Simulation summary

crystal, space group, system, theory, remark, result
molybdenum diphosphide, Cmc2_1, -, TM, -, DOS within ~0.4 eV of EF 0.182 states/eV per atom
Ge8Si5C3, Cm, "neutral C vacancy (site 1 of 3), 48-atom cell", HSE06, -, DOS within ~0.4 eV of EF 0.132 states/eV per atom
Cu3In, P63/mmc, -, LDA, -, DOS within ~0.4 eV of EF 0.323 states/eV per atom
Hf6CN5, R-3, -, mTASK, -, DOS within ~0.4 eV of EF 0.185 states/eV per atom
Sn3Si4C3, P1, "P atom occupying a C lattice site (P_C) (site 3 of 3), substitution level 1/9", LDA, -, DOS within ~0.4 eV of EF 0.211 states/eV per atom
NbIrCo2, P4/mmm, -, r²SCAN, -, DOS within ~0.4 eV of EF 0.737 states/eV per atom
VIrO5, C2/c, -, r²SCAN, -, DOS within ~0.4 eV of EF 0.412 states/eV per atom
Zr2Ta2WC5, C2/m, -, r2SCAN+SOC, -, DOS within ~0.4 eV of EF 0.315 states/eV per atom
Ba2SrCr2O8, R3m, "N substituting for O (site 1 of 4), 1 in 16", r²SCAN, -, DOS within ~0.4 eV of EF 0.300 states/eV per atom; spin polarization near the Fermi level 98.92 %; total magnetization of the cell 3 μ_B; highest spin magnetic moment among all atomic sites 0.948 μ_B
HfZr2Se3Te3, -, sheet, PBEsol, -, DOS within ~0.4 eV of EF 0.228 states/eV per atom
Co4NiPd3, P-6m2, -, PBEsol, -, DOS within ~0.4 eV of EF 1.106 states/eV per atom; spin polarization near the Fermi level -71.08 %; highest spin magnetic moment among all atomic sites 1.836 μ_B; orbital contribution to the magnetic moment of the most magnetic element 0.080 μ_B; mixing energy relative to CoNi and CoPd in the P-6m2 structure 13.66 meV per atom
Pt2Pd, I4/mmm, "Ga atom occupying a Pt lattice site (Ga_Pt), substitution level 1/18", r²SCAN, -, DOS within ~0.4 eV of EF 1.289 states/eV per atom
V6IrNi, Pm-3, "Fe atom occupying an Ir lattice site (Fe_Ir), substitution level 1/4", r2SCAN+rVV10, -, DOS within ~0.4 eV of EF 0.931 states/eV per atom
ZrWCoSi2, I-4m2, -, HSEsol, -, DOS within ~0.4 eV of EF 0.366 states/eV per atom; spin polarization near the Fermi level 0.11 %; highest spin magnetic moment among all atomic sites 1.937 μ_B
La2Pd4ZnAl3, C222, "Tl atom occupying an Al lattice site (Tl_Al) (4-fold site), substitution level 1/9", r2SCAN+SOC, -, DOS within ~0.4 eV of EF 0.627 states/eV per atom
Pd2CuSn, P4/mmm, "neutral Cu-on-Sn antisite (Cu_Sn), calculated in a cell of 32 atoms", r²SCAN, -, DOS within ~0.4 eV of EF 0.386 states/eV per atom
ScNiZn3, Pm-3m, -, HISS, -, DOS within ~0.4 eV of EF 0.402 states/eV per atom
La4BiAsSe2, P2/m, -, OFR2, -, DOS within ~0.4 eV of EF 0.467 states/eV per atom
Hf2CSi, P6_3/mmc, "Ge atom occupying a Si lattice site (Ge_Si), substitution level 1/8", r2SCAN+D3(BJ)-ATM, -, DOS within ~0.4 eV of EF 0.338 states/eV per atom
Sc2MnNi2, C2/m, "neutral Mn-on-Sc antisite (Mn_Sc), calculated in a cell of 30 atoms", r²SCAN, -, DOS within ~0.4 eV of EF 0.695 states/eV per atom; spin polarization near the Fermi level -0.90 %; total magnetization of the cell 4.2 μ_B; highest spin magnetic moment among all atomic sites 4.195 μ_B
Sn3CuAg2, R-3c, -, HSEsol, -, DOS within ~0.4 eV of EF 0.307 states/eV per atom; mixing energy relative to SnCu and SnAg in the P63/mmc structure 24.27 meV per atom
MgCu4In, F-43m, "Au atom occupying a Cu lattice site (Au_Cu), substitution level 1/16", HSEsol, -, DOS within ~0.4 eV of EF 0.327 states/eV per atom
HfCoSi, Pnma, "Sc atom occupying a Hf lattice site (Sc_Hf), substitution level 1/8", r²SCAN, -, DOS within ~0.4 eV of EF 0.636 states/eV per atom
nickel aluminum oxide spinel, -, -, PBEsol, "doubtful: the cells may differ in a second way, such as a distortion that only some of them made, so their differences needn't come from the stated change", DOS within ~0.4 eV of EF 0.431 states/eV per atom
Ca6TaO8, Fm-3m, -, PBEsol, -, DOS within ~0.4 eV of EF 0.289 states/eV per atom; Hill shear modulus 72.09 GPa; Young's modulus (Voigt–Reuss–Hill average) 177.1 GPa; c11 208.8 GPa; c12 58.55 GPa; c44 70.15 GPa
Hf5SnSb2, C2/c, "Ge atom occupying a Sn lattice site (Ge_Sn), substitution level 1/4", r²SCAN, -, DOS within ~0.4 eV of EF 0.629 states/eV per atom
manganese metal, P6_3/mmc, -, r²SCAN, -, DOS within ~0.4 eV of EF 1.280 states/eV per atom
TiAgCu4, F-43m, -, vdW-DF-cx, -, DOS within ~0.4 eV of EF 0.598 states/eV per atom
TiSn2PtS8, P2/m, "neutral Pt self-interstitial (Pt_i), calculated in a cell of 24 atoms", LDA, doubtful: it relaxed to a cell whose proportions differ from the given one's by over 8%, DOS within ~0.4 eV of EF 0.197 states/eV per atom
Pd3Ni3GeSi5, P4mm, "neutral O interstitial, 48-atom cell", r2SCAN+rVV10, -, DOS within ~0.4 eV of EF 0.290 states/eV per atom
Ba2ZrFeO6, I4/mmm, "neutral interstitial N atom (N_i), calculated in a cell of 30 atoms", HSE06, -, DOS within ~0.4 eV of EF 0.068 states/eV per atom; spin polarization near the Fermi level 84.68 %; total magnetization of the cell 13 μ_B; highest spin magnetic moment among all atomic sites 4.083 μ_B
In6GaTe4Se3, Cm, -, MS-PBEl, -, DOS within ~0.4 eV of EF 0.389 states/eV per atom